compound & space group & case & theory & ΔH$_{f}$ [eV per atom] & measured \\
\hline
Y0.75Bi0.25VO4 & I41/amd & random alloy & r2SCAN & -3.00 & - \\
ZnGeAsP & I212121 & - & r2SCAN & -0.25 & - \\
Ni0.25Zn0.75Pt & P4/mmm & random alloy & r2SCAN & -0.50 & - \\
Y$_{2}$Mo$_{0.5}$Ti$_{1.5}$O$_{7}$ & Fd-3m, #227 & disordered solid solution & r2SCAN+U & -3.49 & - \\
Hf0.5Ti0.5N & Fm-3m & random alloy & r2SCAN & -1.89 & - \\
ordered Rb$_{2}$AuBr$_{0.5}$Cl$_{0.5}$ & P2/m, #10 & - & r2SCAN+rVV10 & -1.13 & - \\
Tl$_{2}$PbBe$_{2}$F$_{8}$ & R-3m, #166 & - & r2SCAN+rVV10 & -2.86 & - \\
Sr$_{2.688}$Ba$_{0.312}$GeO & Pnma, #62 & disordered solid solution & r2SCAN+rVV10 & -1.62 & - \\
BaGe$_{2}$S$_{5}$ & Fd-3m, #227 & - & r2SCAN+rVV10 & -1.00 & - \\
Zr3Al3C5 & P63/mmc & - & r2SCAN & -0.69 & - \\
MgGe$_{0.625}$Si$_{0.375}$N$_{2}$ & Pna2$_{1}$, #33 & disordered solid solution & r2SCAN & -0.97 & - \\
HgGaSbTe & R3m & - & r2SCAN+rVV10 & -0.18 & - \\
CaAuAl$_{4}$Ge$_{2}$ & R-3m, #166 & - & r2SCAN & -0.48 & - \\
LaNiCuSi$_{2}$ & P4/nmm, #129 & - & r2SCAN & -0.70 & - \\
CaMg$_{0.75}$Co$_{0.25}$Si$_{2}$O$_{6}$ & C2/c, #15 & disordered solid solution & r2SCAN+U & -3.18 & - \\
Bi$_{0.375}$La$_{0.625}$VO$_{4}$ & I4$_{1}$/amd, #141 & disordered solid solution & r2SCAN & -2.84 & - \\
Zr0.938Ni0.062O2 & P21/c & random alloy & r2SCAN & -3.52 & - \\
Sr3CuPtO6 & C2/c & - & r2SCAN & -2.09 & - \\
HfVTe$_{4}$ & P2/m, #10 & - & r2SCAN+rVV10 & -0.70 & - \\
GeSb$_{2}$Te$_{4}$ & R3m, #160 & - & r2SCAN+rVV10 & -0.10 & GeSb2Te4 (layered tetradymite-like, R-3m): formation enthalpy -79.14 kJ/mol (298 K, silver-saturated, extrapolated from 455-505 K, EMF of galvanic cells) \\
Ag$_{2}$CO$_{3}$ & C2/c, #15 & - & r2SCAN+rVV10 & -0.85 & Ag2CO3 (P21/m): formation enthalpy -506.14 kJ/mol (298 K) \\
CuMo$_{0.625}$W$_{0.375}$O$_{4}$ & P-1, #2 & disordered solid solution & r2SCAN & -1.70 & - \\
Zn0.943Pb0.057Se & F-43m & random alloy & r2SCAN & -0.80 & - \\
Sr$_{2}$Cr$_{3}$As$_{2}$O$_{2}$ & I4/mmm, #139 & - & r2SCAN & -1.56 & - \\